Relaxed structures from a DFT study of Zn on Al's site at the Al core of the 30° Shockley partial in AlAs (F-43m)

They can include metastable forms and reference structures, such as a clean host or a free molecule. Learned potentials proposed many of the starting structures, and made any amorphous part.

The defect in the dipole's cell (Al287As288Zn, charge +1), relaxed in r2SCAN:
576
Lattice="21.4726 -19.6914 0.9582 20.3661 19.6914 -0.876 0 0 16.0645" pbc="T T T"
As 12.513 9.419 -0.376
Al 14.85 10.232 -0.256
Al 28.768 10.235 -0.315
As 17.217 6.141 -0.203
As 24.184 6.132 -0.166
Al 19.54 6.954 -0.168
Al 26.49 6.956 -0.215
As 19.512 9.41 -0.189
As 26.463 9.408 -0.231
Al 21.831 10.225 -0.181
As 14.875 12.693 -0.241
As 21.833 12.683 -0.152
Al 17.205 13.511 -0.163
Al 24.146 13.5 -0.18
As 21.943 2.854 -0.081
Al 17.286 3.688 -0.133
Al 24.247 3.677 -0.098
As 17.281 15.973 -0.081
As 24.17 15.958 -0.108
Al 19.608 16.804 -0.054
Al 15.24 0.418 0.043
Al 22.073 0.399 0.042
As 12.995 -0.459 0.128
Al 26.892 -2.879 0.247
Al 13.016 -2.921 0.28
As 29.34 -6.959 0.389
As 31.696 -3.613 0.389
Al 10.743 -6.305 0.462
Al 31.673 -6.101 0.475
As 10.779 -3.895 0.468
As 8.402 -7.016 0.589
Al 6.101 -2.9 0.706
Al 34.069 -2.84 0.79
As 6.147 -0.428 0.844
Al 3.908 0.444 0.947
As 41.256 -0.42 1.043
Al 38.952 0.412 1.091
As 34.189 -0.371 1.164
As 4.236 2.886 1.2
Al 6.596 3.686 1.269
As 6.654 6.147 1.373
Al 34.544 3.767 1.47
As 34.585 6.211 1.509
As 32.236 3.026 1.647
Al 9 6.934 1.555
Al 11.348 10.262 1.611
As 11.44 2.819 1.665
As 13.707 6.139 1.71
Al 29.944 7.026 1.676
As 29.936 9.465 1.681
As 9.595 -0.613 1.755
Al 13.764 3.681 1.787
As 20.707 6.133 1.849
As 27.658 6.151 1.785
Al 16.039 6.953 1.792
Al 23.021 6.95 1.842
As 16.023 9.411 1.762
As 22.992 9.406 1.824
Al 18.349 10.229 1.818
Al 25.304 10.222 1.787
As 18.366 12.689 1.845
As 25.298 12.677 1.812
As 18.459 2.861 1.899
As 25.414 2.858 1.916
Al 20.775 3.678 1.916
Al 27.708 3.694 1.863
Al 20.687 13.509 1.866
As 20.744 15.97 1.946
Al 23.061 16.804 1.928
As 30.078 -0.437 1.979
Al 25.546 0.403 2.049
As 16.31 -0.413 2.106
As 23.249 -0.425 2.062
Al 11.786 0.406 2.055
Al 18.614 0.41 2.063
As 18.756 -16.817 2.191
Al 21.075 -15.986 2.157
As 21.142 -13.526 2.24
As 21.076 -3.693 2.188
Al 16.439 -2.869 2.212
Al 23.391 -2.88 2.197
Al 16.531 -12.681 2.302
Al 23.467 -12.708 2.252
As 16.531 -10.228 2.329
As 23.49 -10.248 2.282
Al 18.847 -9.417 2.284
Al 25.818 -9.436 2.327
As 18.821 -6.962 2.269
As 25.809 -6.974 2.302
Al 14.182 -6.16 2.35
Al 21.138 -6.149 2.254
As 14.14 -3.703 2.308
As 28.093 -3.697 2.286
Al 30.418 -2.853 2.319
Al 32.215 0.667 2.297
Al 28.139 -6.159 2.372
Al 9.563 -3.014 2.394
As 30.496 -10.279 2.471
Al 11.893 -9.441 2.465
As 11.88 -6.996 2.495
As 32.842 -6.95 2.517
Al 7.239 -6.206 2.61
Al 35.188 -6.161 2.713
As 7.254 -3.756 2.664
Al 7.496 0.416 2.733
As 35.241 -3.695 2.797
Al 37.596 -2.892 2.889
As 2.837 -0.423 2.962
Al 0.546 0.42 3.009
As 37.809 -0.431 3.085
Al 35.513 0.383 3.156
As 7.817 2.824 3.263
As 35.667 2.862 3.426
Al 33.433 7.01 3.537
Al 10.188 3.592 3.606
As 10.181 6.075 3.592
As 12.513 9.414 3.642
Al 31.139 3.832 3.69
As 31.105 6.262 3.67
Al 12.511 6.939 3.696
Al 28.775 10.253 3.705
As 14.944 2.857 3.835
As 17.212 6.132 3.815
Al 19.536 6.95 3.849
Al 26.496 6.965 3.797
As 19.515 9.409 3.828
As 26.469 9.419 3.786
Al 14.849 10.228 3.758
Al 21.834 10.228 3.835
As 14.872 12.693 3.774
Al 24.162 13.511 3.836
As 21.949 2.858 3.935
As 28.89 2.862 3.85
Al 17.276 3.675 3.888
Al 24.253 3.681 3.916
As 24.19 6.137 3.85
As 21.846 12.689 3.864
Al 17.204 13.506 3.855
As 17.264 15.968 3.94
As 24.218 15.976 3.908
Al 28.998 0.388 4.024
Al 19.594 16.8 3.965
As 19.8 -0.418 4.068
As 26.699 -0.425 4.081
Al 15.086 0.411 4.081
Al 22.098 0.404 4.061
As 22.222 -16.811 4.158
Al 17.606 -15.988 4.213
Al 24.553 -15.983 4.172
As 17.608 -3.693 4.217
As 24.574 -3.699 4.224
Al 19.913 -2.873 4.187
As 12.748 -0.426 4.192
As 17.671 -13.524 4.292
As 24.627 -13.523 4.262
Al 19.988 -12.702 4.256
Al 26.961 -12.71 4.329
As 20.002 -10.242 4.288
As 26.996 -10.244 4.348
Al 15.378 -9.421 4.349
Al 22.324 -9.427 4.287
As 15.355 -6.969 4.341
As 22.306 -6.967 4.27
Al 24.631 -6.158 4.296
Al 17.664 -6.148 4.279
Al 12.957 -2.879 4.301
Al 26.896 -2.877 4.261
As 13.07 -10.244 4.439
As 29.346 -6.951 4.403
As 31.705 -3.593 4.39
Al 29.332 -9.43 4.454
Al 10.687 -6.142 4.487
Al 31.677 -6.089 4.491
As 10.644 -3.653 4.5
As 8.393 -6.988 4.609
Al 6.174 -2.899 4.719
Al 34.089 -2.866 4.803
As 6.43 -0.433 4.813
Al 4.087 0.413 4.937
Al 32.292 0.67 4.901
As 41.222 -0.426 5.074
Al 38.935 0.415 5.125
As 34.431 -0.446 5.206
As 4.264 2.87 5.207
Al 6.613 3.676 5.269
As 6.662 6.14 5.377
Al 34.58 3.771 5.456
As 34.599 6.214 5.521
Al 9.004 6.933 5.565
Al 11.347 10.262 5.626
As 11.396 2.789 5.706
As 32.294 3.003 5.663
As 13.694 6.12 5.731
Al 29.946 7.023 5.691
As 29.937 9.463 5.7
Al 13.74 3.655 5.813
Al 27.713 3.692 5.838
As 27.659 6.15 5.797
Al 16.03 6.943 5.807
As 16.019 9.403 5.776
As 22.99 9.405 5.841
Al 18.346 10.225 5.833
Al 25.301 10.219 5.802
As 25.292 12.672 5.834
As 18.463 2.862 5.913
As 25.418 2.858 5.929
Al 20.777 3.679 5.929
As 20.707 6.134 5.865
Al 23.021 6.95 5.856
As 18.366 12.685 5.861
Al 20.688 13.509 5.879
Al 23.064 16.809 5.93
As 30.304 -0.362 6.028
Al 18.625 0.41 6.049
As 20.747 15.97 5.954
As 16.328 -0.419 6.06
As 23.252 -0.423 6.092
Al 25.551 0.404 6.072
As 18.751 -16.814 6.204
Al 21.071 -15.982 6.174
As 21.078 -3.691 6.209
Al 16.439 -2.874 6.212
Al 23.394 -2.878 6.213
As 21.141 -13.522 6.256
Al 16.542 -12.677 6.314
Al 23.465 -12.698 6.268
As 16.535 -10.225 6.35
As 23.493 -10.238 6.298
Al 18.85 -9.415 6.302
Al 25.823 -9.426 6.345
As 18.823 -6.959 6.291
As 25.821 -6.962 6.317
Al 14.185 -6.166 6.349
Al 21.14 -6.148 6.272
As 14.141 -3.71 6.286
As 28.126 -3.672 6.293
Al 30.456 -2.812 6.334
Al 11.657 0.392 6.274
Al 11.893 -9.445 6.444
As 11.882 -7.002 6.441
Al 28.153 -6.141 6.387
As 30.497 -10.28 6.484
As 32.838 -6.949 6.532
Al 7.233 -6.216 6.642
Al 9.536 -3.009 6.633
Al 35.188 -6.177 6.739
As 7.231 -3.77 6.721
As 35.239 -3.713 6.814
Al 37.592 -2.896 6.919
As 2.862 -0.415 6.914
Al 0.562 0.42 6.994
Al 7.364 0.44 6.956
As 37.814 -0.433 7.14
Al 35.547 0.442 7.195
As 9.538 -0.604 7.255
As 7.779 2.859 7.3
As 35.688 2.896 7.439
Al 33.434 7.024 7.54
Al 10.164 3.61 7.636
As 10.172 6.087 7.611
Al 31.12 3.786 7.655
As 31.12 6.225 7.677
Al 12.507 6.943 7.712
As 12.512 9.417 7.658
Al 28.767 10.236 7.723
As 14.965 2.86 7.848
As 17.215 6.143 7.831
Al 26.49 6.956 7.808
As 19.511 9.411 7.846
As 26.463 9.408 7.801
Al 14.851 10.225 7.774
As 14.877 12.683 7.793
As 28.867 2.889 7.861
Al 17.284 3.689 7.9
Al 24.249 3.679 7.926
As 24.184 6.133 7.866
Al 19.538 6.955 7.864
Al 21.83 10.226 7.852
As 21.832 12.684 7.882
Al 17.206 13.507 7.87
Al 24.145 13.5 7.854
As 24.169 15.959 7.927
Al 29.054 0.443 7.983
As 21.944 2.855 7.951
As 17.278 15.97 7.957
Al 19.608 16.801 7.98
As 19.767 -0.414 8.09
As 26.763 -0.418 8.082
Al 15.238 0.419 8.075
Al 22.077 0.401 8.079
As 22.227 -16.812 8.168
Al 17.633 -15.977 8.235
Al 24.56 -15.985 8.178
As 17.592 -3.686 8.235
As 24.585 -3.691 8.235
Al 19.903 -2.869 8.203
As 12.993 -0.459 8.16
As 17.678 -13.518 8.309
As 24.629 -13.525 8.27
Al 19.995 -12.697 8.275
Al 26.966 -12.72 8.339
As 20.008 -10.238 8.305
Al 22.329 -9.423 8.304
As 22.313 -6.963 8.285
Al 24.638 -6.152 8.31
Al 17.654 -6.143 8.296
Al 13.015 -2.921 8.313
Al 26.91 -2.877 8.266
As 26.996 -10.252 8.362
Al 15.369 -9.414 8.364
As 15.34 -6.96 8.36
As 29.341 -6.956 8.42
As 31.689 -3.608 8.412
As 13.051 -10.219 8.453
Al 29.331 -9.435 8.471
Al 10.742 -6.305 8.496
Al 31.674 -6.103 8.515
As 10.778 -3.895 8.502
As 8.401 -7.015 8.626
Al 6.101 -2.9 8.74
Al 34.07 -2.921 8.831
As 6.147 -0.427 8.879
Al 3.907 0.444 8.984
As 41.265 -0.423 9.093
As 34.333 -0.439 9.156
Al 38.966 0.411 9.159
As 4.234 2.886 9.234
Al 6.596 3.686 9.302
As 6.653 6.146 9.405
Al 34.607 3.782 9.469
As 34.592 6.218 9.528
Al 32.265 0.653 9.575
Al 8.999 6.933 9.588
Al 11.346 10.265 9.644
As 11.44 2.82 9.697
As 32.281 3.036 9.68
As 13.706 6.14 9.744
Al 29.952 7.009 9.698
As 29.941 9.451 9.714
As 9.595 -0.613 9.787
Al 13.763 3.682 9.819
As 27.659 6.155 9.813
Al 16.037 6.958 9.826
As 16.019 9.416 9.8
Al 25.302 10.222 9.817
As 25.297 12.677 9.845
As 18.457 2.862 9.93
As 25.413 2.857 9.941
Al 20.772 3.68 9.945
Al 27.697 3.704 9.862
As 20.705 6.135 9.881
Al 23.018 6.952 9.871
As 22.99 9.407 9.856
Al 18.346 10.231 9.851
As 18.361 12.691 9.882
Al 20.683 13.509 9.9
As 20.738 15.969 9.983
Al 23.057 16.803 9.963
As 16.307 -0.413 10.138
As 23.271 -0.422 10.092
As 30.192 -0.424 10.081
Al 11.785 0.406 10.088
Al 18.61 0.411 10.094
Al 25.576 0.404 10.07
As 18.762 -16.816 10.228
Al 21.081 -15.985 10.193
As 21.083 -3.689 10.218
Al 16.439 -2.869 10.245
Al 23.4 -2.878 10.225
As 21.145 -13.524 10.274
Al 16.543 -12.677 10.329
Al 23.47 -12.706 10.284
As 23.492 -10.244 10.314
Al 18.85 -9.415 10.315
As 18.825 -6.959 10.3
As 25.814 -6.968 10.333
Al 21.142 -6.146 10.285
As 14.14 -3.704 10.341
As 28.102 -3.683 10.308
As 16.534 -10.226 10.359
Al 25.821 -9.432 10.36
Al 14.181 -6.162 10.381
Al 28.145 -6.153 10.406
Al 9.563 -3.013 10.427
Al 30.449 -2.901 10.391
As 30.495 -10.281 10.504
Al 11.894 -9.445 10.494
As 11.88 -7 10.527
As 32.84 -6.95 10.553
Al 7.238 -6.204 10.644
Al 35.187 -6.146 10.744
As 7.253 -3.754 10.698
As 35.224 -3.705 10.834
Al 7.497 0.416 10.766
Al 37.555 -2.909 10.918
As 2.837 -0.424 11.001
As 37.755 -0.432 11.13
Al 0.546 0.418 11.056
Al 35.484 0.461 11.227
As 7.818 2.825 11.296
As 35.677 2.912 11.462
Al 10.188 3.593 11.639
As 10.181 6.076 11.625
Al 33.442 7.002 11.565
Al 31.088 3.798 11.712
As 31.118 6.228 11.695
Al 12.511 6.943 11.729
As 12.512 9.418 11.675
Al 28.775 10.25 11.732
As 17.211 6.134 11.848
Al 26.491 6.967 11.824
As 26.468 9.42 11.815
Al 14.844 10.245 11.795
As 14.86 12.708 11.816
As 14.944 2.858 11.867
As 28.844 2.89 11.882
Al 17.275 3.677 11.92
Al 24.247 3.683 11.94
As 24.187 6.138 11.879
Al 19.535 6.952 11.882
As 19.513 9.41 11.861
Al 21.832 10.229 11.868
As 21.844 12.689 11.897
Al 17.192 13.516 11.888
Al 24.16 13.51 11.869
As 24.217 15.974 11.94
As 21.945 2.857 11.962
As 17.245 15.977 11.973
Al 19.577 16.799 11.997
As 19.798 -0.419 12.094
As 26.733 -0.427 12.108
Al 15.085 0.411 12.113
Al 22.095 0.404 12.081
Al 29.008 0.45 12.068
As 22.221 -16.812 12.196
Al 24.553 -15.984 12.208
As 17.608 -3.695 12.248
Al 19.915 -2.874 12.217
As 12.747 -0.426 12.224
Al 17.631 -15.971 12.252
As 17.674 -13.513 12.327
As 24.624 -13.525 12.296
Al 19.993 -12.696 12.29
As 20.004 -10.237 12.321
Al 22.326 -9.423 12.319
As 22.309 -6.964 12.301
Al 24.634 -6.156 12.328
Al 17.663 -6.15 12.31
As 24.58 -3.694 12.255
Al 12.957 -2.88 12.333
Al 26.907 -2.887 12.294
Al 26.958 -12.714 12.362
As 26.99 -10.25 12.38
Al 15.377 -9.424 12.38
As 15.354 -6.973 12.373
As 29.333 -6.965 12.436
As 31.684 -3.62 12.425
As 13.068 -10.252 12.469
Al 29.324 -9.437 12.487
Al 10.688 -6.144 12.519
Al 31.657 -6.086 12.524
As 10.645 -3.655 12.531
As 8.394 -6.991 12.639
Al 6.173 -2.898 12.751
Zn 34.045 -2.915 12.839
As 6.433 -0.433 12.846
Al 4.091 0.412 12.97
As 41.193 -0.425 13.108
As 34.302 -0.433 13.188
Al 38.896 0.411 13.171
As 4.266 2.869 13.241
Al 6.614 3.676 13.301
As 6.663 6.14 13.409
Al 34.595 3.781 13.512
As 34.59 6.219 13.563
Al 9.005 6.935 13.597
Al 32.276 0.676 13.697
As 11.397 2.79 13.739
As 32.262 3.061 13.717
Al 29.945 7.015 13.719
As 29.938 9.456 13.723
Al 11.348 10.273 13.658
Al 13.74 3.657 13.845
As 13.694 6.122 13.763
As 27.652 6.16 13.828
Al 16.029 6.948 13.84
As 16.016 9.409 13.809
Al 25.301 10.218 13.835
As 18.463 2.861 13.944
Al 27.682 3.71 13.894
As 20.707 6.133 13.896
Al 23.021 6.949 13.888
As 22.99 9.404 13.872
Al 18.344 10.229 13.865
As 18.362 12.689 13.89
As 25.293 12.671 13.866
Al 20.684 13.509 13.91
As 25.4 2.858 13.956
Al 20.777 3.678 13.961
As 20.742 15.971 13.983
Al 23.06 16.808 13.961
As 16.328 -0.42 14.09
As 23.24 -0.426 14.109
As 30.186 -0.416 14.105
Al 18.625 0.409 14.077
Al 25.533 0.403 14.089
As 18.744 -16.817 14.247
Al 21.066 -15.984 14.211
As 21.077 -3.693 14.24
Al 16.439 -2.875 14.243
Al 23.392 -2.881 14.244
As 21.138 -13.524 14.291
Al 23.462 -12.701 14.302
As 23.489 -10.241 14.331
Al 18.848 -9.416 14.335
As 18.821 -6.96 14.323
Al 21.139 -6.15 14.305
As 14.141 -3.712 14.317
As 28.104 -3.681 14.341
Al 11.658 0.392 14.307
Al 16.54 -12.676 14.352
As 16.532 -10.225 14.383
Al 25.819 -9.43 14.378
As 25.813 -6.967 14.351
Al 14.185 -6.168 14.381
Al 28.145 -6.152 14.421
Al 30.453 -2.891 14.371
As 30.498 -10.279 14.516
Al 11.894 -9.45 14.477
As 11.882 -7.006 14.472
As 32.84 -6.942 14.56
Al 7.233 -6.216 14.671
Al 9.536 -3.01 14.664
Al 35.18 -6.122 14.78
As 7.232 -3.771 14.752
As 35.223 -3.674 14.863
As 2.86 -0.415 14.942
Al 37.553 -2.9 14.958
Al 0.559 0.418 15.017
Al 7.367 0.441 14.988
As 37.724 -0.424 15.164
As 9.54 -0.604 15.288
Al 35.431 0.456 15.254
As 7.781 2.859 15.333
As 35.664 2.905 15.5
As 10.174 6.088 15.643
Al 33.427 7.024 15.592
Al 10.166 3.611 15.669
As 31.105 6.243 15.714
Al 12.508 6.945 15.745
Al 31.08 3.81 15.756
As 14.967 2.86 15.88
As 28.835 2.889 15.894
As 19.764 -0.416 16.118
As 26.689 -0.425 16.106
Al 28.96 0.442 16.06
As 22.227 -16.813 16.2
Al 24.56 -15.986 16.21
Al 19.902 -2.871 16.235
Al 17.614 -15.977 16.273
As 17.671 -13.518 16.346
As 24.629 -13.526 16.302
Al 19.989 -12.699 16.308
As 20.004 -10.241 16.338
Al 22.325 -9.427 16.337
As 22.307 -6.968 16.318
Al 24.631 -6.158 16.345
Al 17.653 -6.144 16.329
As 17.591 -3.687 16.266
As 24.572 -3.698 16.272
Al 26.965 -12.721 16.371
As 26.995 -10.254 16.394
Al 15.366 -9.415 16.4
As 15.338 -6.961 16.393
As 13.048 -10.219 16.489
Al 29.33 -9.436 16.501
